compound  system  theory  result
α-quartz SiO2(10-10) with 7.6 vicinal silanols per nm²  recoil ejection of H from the surface, kick along the outward normal to the H atom, which has 1 H-O bond to the surface and is outermost, 1.31 nm² cell at 0 K, one trajectory after a recoil of 7.694 eV  r2SCAN molecular dynamics  force pulling the H back (at 1.42 fs) 3.26 eV/Å; force pulling the H back (at 3 fs) 5.49 eV/Å; force pulling the H back (at 4.98 fs) 4.93 eV/Å; force pulling the H back (at 8.35 fs) 1.28 eV/Å; force pulling the H back (at 13.93 fs) 0.29 eV/Å
HF/Si(100) at a coverage of 5.1 HF per nm² (starting from the clean p(2×2) buckled-dimer surface)  recoil ejection of H from the surface, kick along the outward normal to the H atom, which has 1 H-Si bond to the surface and is outermost, 1.18 nm² cell at 0 K, one trajectory after a recoil of 3.707 eV  r2SCAN molecular dynamics  force pulling the H back (at 2.14 fs) 3.01 eV/Å; force pulling the H back (at 4.98 fs) 2.45 eV/Å; force pulling the H back (at 9.32 fs) 0.77 eV/Å; force pulling the H back (at 15.59 fs) 0.31 eV/Å